Calculated properties

compound & symmetry & theory & result \\
\hline
CaZnSi & No. 187 & DFT-r2SCAN & c$_{13}$ 23.79 GPa; c$_{33}$ 85.28 GPa; c$_{44}$ 31.82 GPa; isotropic Poisson ratio (VRH) 0.212; polycrystalline longitudinal sound velocity 5.821 km/s; polycrystalline transverse sound velocity 3.520 km/s \\
MgCd3SeTe3 & P3m1 & DFT-PBEsol & c$_{13}$ 29.69 GPa; c$_{33}$ 68.85 GPa; c$_{44}$ 10.91 GPa; median of the optical transition energies 4.237 eV; isotropic Poisson ratio (VRH) 0.360; polycrystalline longitudinal sound velocity 3.360 km/s \\
Sr2PbO4 & I4/mmm & BEEF-vdW & c$_{13}$ 58.51 GPa; c$_{33}$ 186.2 GPa; c$_{44}$ 46.61 GPa; isotropic Poisson ratio (VRH) 0.267; polycrystalline longitudinal sound velocity 4.968 km/s; polycrystalline transverse sound velocity 2.800 km/s \\
Ca$_{2}$BiI & No. 166 & DFT-r2SCAN & c$_{13}$ 14.69 GPa; c$_{33}$ 38.53 GPa; c$_{44}$ 13.14 GPa; isotropic Poisson ratio (VRH) 0.259; polycrystalline longitudinal sound velocity 3.082 km/s; polycrystalline transverse sound velocity 1.757 km/s \\